{"compound": "intermetallic LaNiRuSn2", "space_group": "I-4m2", "method": "MACE-MPA-0 (machine-learned potential)", "bulk modulus [GPa]": 91}
{"compound": "Cs2RuClBr5", "space_group": "I4mm", "method": "HSE12s", "magnetization M [μ_B/atom]": 0.22}
{"compound": "Ge2Al3GaO8", "space_group": "P1", "method": "HSE06", "calculated bandgap [eV]": 5.10}
{"compound": "intermetallic TaTiW2", "space_group": "Imm2", "method": "HSE06", "density of states within about 0.2 eV of the Fermi energy [states/eV per atom]": 0.706, "average v_F [10⁵ m/s]": 5.006}
{"compound": "cubic MnZrF6", "space_group": "Fm-3m", "system": "+1% biaxial strain in the (001) plane", "method": "PBEsol", "volume per atom [Å³ per atom]": 17.6}
{"compound": "Nb2Pt3", "space_group": "Immm", "method": "MACE-MPA-0 (machine-learned potential)", "remark": "without LO-TO splitting", "top zone-centre optical mode [cm-1]": 187}
{"compound": "sodium samarium oxide NaSmO2", "space_group": "I4_1/amd", "method": "PBEsol", "crystallographic density D_x [g/cm3]": 5.973, "mean NN distance [angstrom]": 2.322, "a [angstrom]": 4.659, "c lattice constant [angstrom]": 10.52, "average nearest-neighbor distance at the 6-coordinate Sm site [angstrom]": 2.338, "measured": "a = 4.697, c = 10.64 Å (tetragonal α-LiFeO2 structure)"}
{"compound": "FeHCl6", "space_group": "C2/m", "system": "under 2 GPa", "method": "r²SCAN+SOC", "remark": "doubtful: the gap is so narrow that the bands may be crossed or inverted", "calculated bandgap [eV]": 0.08}
{"compound": "Pd4Al3In5", "space_group": "P-43m", "method": "TPSS", "remark": "doubtful: it includes the strain energy of another functional's geometry", "E_f [eV/atom]": -0.35}
{"compound": "strontium calcium iridium silicide SrCaIr2Si2", "space_group": "P4mm", "method": "PBEsol", "product of resistivity and electron mean free path in the ab plane [10⁻¹⁶ Ω m²]": 18.68, "bulk resistivity × MFP, c direction [10⁻¹⁶ Ω m²]": 11.95, "Poisson's ratio (Voigt–Reuss–Hill average)": 0.177, "speed of sound (longitudinal, polycrystalline) [km s⁻¹]": 3.869, "aggregate shear-wave velocity V_S [km s⁻¹]": 2.423, "θ_D^el [K]": 288.1}
{"compound": "barium strontium calcium selenide BaSr2CaSe4", "space_group": "Cmmm", "method": "PBEsol0+SOC", "highest Γ-point phonon frequency of the simulation cell [cm-1]": 202.1, "mixing energy relative to Ba3CaSe4 and Sr3CaSe4 in the Cmmm structure [meV/atom]": -3.03}
{"compound": "intermetallic CuGaAl", "space_group": "I4mm", "method": "rVV10", "volume per atom [Å³ per atom]": 15.3}